dissociation of BH3(NH3) into BH2(NH3) and H in the gas phase by PBE0-D3(BJ)//ωB97X-D3(BJ) (remark: not checked against measurements) => bond dissociation energy D_0 4.15 eV
amorphous InGaZnO4 with 6.9 OH per nm², etch step HF(g) → F (on 1 In) + H (on 1 O) (HF splitting its H-F bond, starting over Zn and O), 1.16 nm² cell by RPBE//r2SCAN+rVV10 (remark: not checked against measurements; one patch of a glass that a learned potential made; the surface is metastable, as it has a lower form) => reactant adsorption energy before reaction (negative means binding) -0.51 eV, ΔE_rxn (separated reactants → product) -0.39 eV